According to PBEsol+DMFT, Hf2 Nb1 S3 Te3 in P3m1, No. 156 has a largest long-lived d-shell local moment in the paramagnetic state of 0.320 μB, a maximum instantaneous local moment of a d shell of 1.755 μB and a quasi-particle mass in units of the bare band mass of 1.153.
According to PBEsol+DMFT, CrSi2 in Fddd has a largest long-lived d-shell local moment in the paramagnetic state of 0.087 μB and a maximum instantaneous local moment of a d shell of 1.815 μB.
At the PBEsol+DMFT level, Fe2 Mn1 Ni2 Pd1 in Pmmm, No. 47 (pressure: 3 GPa) shows a largest long-lived d-shell local moment in the paramagnetic state of 3.032 μB and a maximum instantaneous local moment of a d shell of 3.330 μB.
According to PBEsol+DMFT, cubic perovskite CsMnCl3 has a largest long-lived d-shell local moment in the paramagnetic state of 4.845 μB and a maximum instantaneous local moment of a d shell of 4.860 μB.
At the PBEsol+DMFT level, MoCo5Pt6 in Immm shows a largest long-lived d-shell local moment in the paramagnetic state of 1.507 μB, a maximum instantaneous local moment of a d shell of 1.851 μB and a quasi-particle mass in units of the bare band mass of 2.788.
At the PBEsol+DMFT level, C2 Fe2 Sm1 in I4/mmm, No. 139 (+1.5% (100) biaxial strain) shows a largest long-lived d-shell local moment in the paramagnetic state of 0.124 μB, a maximum instantaneous local moment of a d shell of 1.695 μB and a quasi-particle mass in units of the bare band mass of 1.215.
According to PBEsol+DMFT, Ag1 Co2 S4 in Fd-3m, No. 227 (pressure: 5 GPa) has a largest long-lived d-shell local moment in the paramagnetic state of 0.086 μB, a maximum instantaneous local moment of a d shell of 1.309 μB and a quasi-particle mass in units of the bare band mass of 1.113.
At the PBEsol+DMFT level, Ba2 Pd1 Rh1 Sn4 in Amm2, No. 38 shows a largest long-lived d-shell local moment in the paramagnetic state of 0.052 μB, a maximum instantaneous local moment of a d shell of 1.095 μB and a quasi-particle mass in units of the bare band mass of 1.023.
At the PBEsol+DMFT level, TiMnIrRu in P-43m shows a largest long-lived d-shell local moment in the paramagnetic state of 3.833 μB and a maximum instantaneous local moment of a d shell of 3.960 μB.
According to PBEsol+DMFT, Al5 Co4 Ta1 in P4/mmm, No. 123 has a largest long-lived d-shell local moment in the paramagnetic state of 0.183 μB, a maximum instantaneous local moment of a d shell of 1.324 μB and a quasi-particle mass in units of the bare band mass of 1.336.
According to PBEsol+DMFT, Cd2 Fe1 Pt3 in P4/mmm, No. 123 has a largest long-lived d-shell local moment in the paramagnetic state of 2.859 μB and a maximum instantaneous local moment of a d shell of 3.004 μB.
According to PBEsol+DMFT, Co1 S6 Ti3 in R-3, No. 148 has a largest long-lived d-shell local moment in the paramagnetic state of 0.942 μB, a maximum instantaneous local moment of a d shell of 1.602 μB and a quasi-particle mass in units of the bare band mass of 2.247.